KIrS₂ (space group P-3m1) was studied in evGW0@r2SCAN, where its calculated Eg^dir equals 2.389 eV. Ta₃MnRh₄ (space group I4/mmm) was studied in r2SCAN+SOC, where its magnetic moment equals 0.4 Bohr magnetons per atom. BaCaPtGa (space group R3m) was studied in r2SCAN+SOC, where its E_form equals -0.7 eV atom⁻¹. MgTl₂Se₄ (space group P-42m) was studied in DFT (PBEsol), where its Voigt–Reuss–Hill shear modulus equals 13.99 GPa, its VRH Young's modulus equals 36.12 GPa, its single-crystal elastic constant C11 equals 42.75 GPa, its single-crystal elastic constant C12 equals 27.37 GPa and its single-crystal elastic constant C13 equals 22.30 GPa. HfIrAuIn (space group F-43m) was studied in rSCAN, where its V/N equals 18 Å³/atom. Within hybrid DFT (HSE06), Au₅Ag (space group Cmmm) (under uniaxial strain of +0.5% in the [010] direction) is found to have a calculated band-gap energy of 0.0 eV. ordered Si₀.₂₅Sn₀.₂₅Ge₀.₅O₂ (space group Imm2) was studied in DFT (PBEsol), where its V/N equals 10 Å³/atom. BTe (space group Fmm2) (in the BSe lattice) was studied in DFT-LDA, where its DOS near EF (about ±0.2 eV) equals 0.108 states/eV per atom. rutile SnO₂ (+3.6% biaxial strain in (110), no Poisson relaxation) was studied in DFT (r2SCAN), where its strain energy Es equals 49.28 meV atom⁻¹ and its average in-plane stress (tensile positive) equals 16.97 GPa. YFeB (space group P4/nmm) was studied in hybrid DFT (HSE06) (remark: doubtful: the cell isn't fully relaxed), where its DOS near EF (about ±0.4 eV) equals 0.418 states/eV per atom, its spin polarization near EF equals 9.60 % and its highest spin moment of any atom equals 2.636 μB. Within hybrid DFT (HSE06), WPd₃ (space group P6₃/mmc) is found to have a V/N of 15 Å³/atom. Y₂RuTe (space group R-3m) was studied in SevenNet-0 (machine-learned potential), where its V/N equals 27 Å³/atom.